First-principles data

Formula & Space group & Case & Method & Result \\
\hline
La-Sc compound La5Sc & Cmmm & - & r2SCAN meta-GGA & magnetic moment 0.2 μB per atom \\
TlPaGeO5 & C2/c & - & r2SCAN meta-GGA & volume 17 Å³ per atom \\
K3Yb(PO4)2 & C2/m & - & HSE06 hybrid DFT & theoretical least direct gap 4.46 eV \\
strontium nickel zinc arsenide (Sr2Ni3ZnAs4) & P-4m2 & - & r2SCAN meta-GGA & volume 18 Å³ per atom \\
Mn3SiS2F6 & C2 & - & r²SCAN+U & log moment slope with log volume 0.08; hydrostatic bulk modulus 62.8 GPa \\
zirconium molybdenum carbide (Zr2Mo2C3) & C2/m & - & r2SCAN meta-GGA & colour CIELAB (L*) 77; colour CIELAB (a*) -1; colour CIELAB (b*) 5; colour CIELAB (C*) 5 \\
tantalum iron boride (Ta2FeB2) & Immm & - & r2SCAN meta-GGA & mean Bader charge (Ta) 1.25 e; mean Bader charge (Fe) -0.17 e; mean Bader charge (B) -1.17 e \\
Y8SnAs3Te4 & R-3m & 119Sn Mössbauer parameters & r²SCAN+rVV10 & isomer shift against CaSnO3 or SnO2 (Sn) 1.88 mm/s; quadrupole splitting (Sn) -0.12 mm/s; field gradient Vzz (Sn) 1.41 ×10²¹ V/m²; field gradient's asymmetry (Sn) 0.00 \\
Ni2FeGa & P4/mmm & - & r2SCAN meta-GGA & states at the Fermi level per eV per atom of its element (Ni 3d) 0.27; states at the Fermi level per eV per atom of its element (Fe 3d) 0.57; states at the Fermi level per eV per atom of its element (Ga 4s) 0.036; states at the Fermi level per eV per atom of its element (Ga 4p) 0.26 \\
C14H14ClNO5 & P21 & - & r²SCAN+rVV10 & mean Bader basin volume (C) 8.3 Å³; mean Bader basin volume (H) 6.0 Å³; mean Bader basin volume (O) 15.5 Å³; mean Bader basin volume (N) 6.6 Å³; mean Bader basin volume (Cl) 30.4 Å³ \\
barium indium arsenide (Ba3InAs3) & Pnma & - & r²SCAN+SOC & r2SCAN gap with the coupling 0.72 eV \\
vanadium digermanide (VGe2) & Fddd & - & r2SCAN meta-GGA & electrons per atom (filled shells, V 3d) 4.1; band centre from the Fermi level (filled shells, V 3d) -1.84 eV; electrons per atom (filled shells, Ge 4s) 1.5; band centre from the Fermi level (filled shells, Ge 4s) -8.32 eV; electrons per atom (filled shells, Ge 4p) 2.6; band centre from the Fermi level (filled shells, Ge 4p) -3.45 eV \\
Ag7SiF12 & R-3 & - & r2SCAN meta-GGA & mean Bader charge (Ag) 0.84 e; mean Bader charge (Si) 3.41 e; mean Bader charge (F) -0.77 e \\
sodium cerium fluoride (Na5Ce2F12) & C2/m & - & r²SCAN+U & formation energy -3.5 eV per atom \\
Rb4PdAs2S8 & P-1 & - & r²SCAN+rVV10 & elastic constant (C11) 33.5 GPa; elastic constant (C12) 9.3 GPa; elastic constant (C13) 5.8 GPa; elastic constant (C22) 31.2 GPa; elastic constant (C23) 11.6 GPa; elastic constant (C33) 36.8 GPa \\
Mo-Mn-Co compound MoMnCo & Imma & - & r2SCAN meta-GGA & states at the Fermi level per eV per atom of its element (Mo 4d) 0.68; states at the Fermi level per eV per atom of its element (Mn 3d) 0.29; states at the Fermi level per eV per atom of its element (Co 3d) 0.63 \\
Ca2Ir2GaAl3 & Cm & - & r2SCAN meta-GGA & colour CIELAB (L*) 78; colour CIELAB (a*) 6; colour CIELAB (b*) 10; colour CIELAB (C*) 12 \\
Hf2IrGa3 & Cm & - & r2SCAN meta-GGA & volume 17 Å³ per atom \\
palladium selenide (Pd7Se2) & P21/c & - & r2SCAN meta-GGA & elastic constant (C11) 169 GPa; elastic constant (C12) 130 GPa; elastic constant (C13) 127 GPa; elastic constant (C22) 200 GPa; elastic constant (C23) 127 GPa; elastic constant (C33) 171 GPa \\
barium zirconium tungsten nitride (BaZrWN4) & P21/m & - & r2SCAN meta-GGA & elastic constant (C44) 10.1 GPa; elastic constant (C55) 26.8 GPa; elastic constant (C66) 13.5 GPa; elastic constant (C15) -21.1 GPa; elastic constant (C25) -5.1 GPa; elastic constant (C35) -13.4 GPa \\
cesium silver lead chloride (CsAgPb2Cl7) & I-4m2 & - & r²SCAN+rVV10 & permittivity at 633 nm (ε1) 3.4; permittivity at 633 nm (ε2) 0.82 \\
C7H6N6O2 & P-1 & - & r²SCAN+rVV10 shifted to the HSE06 gap & onset of direct absorption at 1 per μm 3.08 eV; theoretical onset above band gap 0.05 eV; onset of direct absorption at 10 per μm 3.13 eV; direct absorption at 589 nm 0.00 per μm; efficiency of an ideal solar cell 0.5 μm thick by direct absorption 2.8 % \\
cesium plutonium niobium oxide (Cs3PuNb2O8) & P-3m1 & - & r2SCAN meta-GGA & energy above hull 6 meV/atom; cohesive energy 5.67 eV/atom; density 5.36 g/cm³; formation energy with spin-orbit coupling -2.747 eV/atom \\
Hf-Ni compound Hf2Ni3 & I4/mmm & - & r2SCAN meta-GGA & resistivity times mean free path along worst axis 24.5 ×10⁻¹⁶ Ω m² \\